Computed values

## NaBiF4 [R-3m], (11-20) surface, 4.0 Å film
r²SCAN results
average nearest-neighbor distance: 2.197 Å
separation of the film's two opposite outermost atomic planes: 1.885 Å
shortest interatomic contact: 2.172 Å

## wurtzite magnesium telluride, (10-10) face, film thickness 7.9 Å
GGA-PBEsol results
average nearest-neighbor distance: 2.720 Å
separation of the film's two opposite outermost atomic planes: 5.852 Å
shortest interatomic contact: 2.678 Å

## Ga2TeSe [R3m], sheet, 2 layers
PBE+D3(BJ) results
average nearest-neighbor distance: 2.513 Å
geometric thickness (center to center of the outermost atoms): 13.02 Å
average spacing between adjacent layers: 8.121 Å

## Al5Cu4Fe [No. 123], (101) face, film thickness 11.5 Å
GGA-PBEsol results
remark: doubtful
average nearest-neighbor distance: 2.480 Å
separation of the film's two opposite outermost atomic planes: 10.59 Å
shortest interatomic contact: 2.369 Å

## Zr3C2N [P-31m], (10-10) surface, 14.6 Å film
GGA-PBEsol results
average nearest-neighbor distance: 2.239 Å
separation of the film's two opposite outermost atomic planes: 12.90 Å
shortest interatomic contact: 2.082 Å

## CuPt-ordered In0.5Ga0.5Sb [No. 160], (11-20) face, film thickness 6.8 Å
GGA-PBE results
average nearest-neighbor distance: 2.734 Å
separation of the film's two opposite outermost atomic planes: 5.239 Å
shortest interatomic contact: 2.672 Å

## TaAsO [P21/c], (010) surface, 5.6 Å film
r²SCAN results
average nearest-neighbor distance: 2.106 Å
separation of the film's two opposite outermost atomic planes: 4.296 Å
shortest interatomic contact: 1.913 Å

## GST124 (GeSb2Te4) [No. 160], nanosheet, layer number N = 1
rVV10 results
average nearest-neighbor distance: 3.014 Å
geometric thickness (center to center of the outermost atoms): 11.34 Å
cell length a: 4.303 Å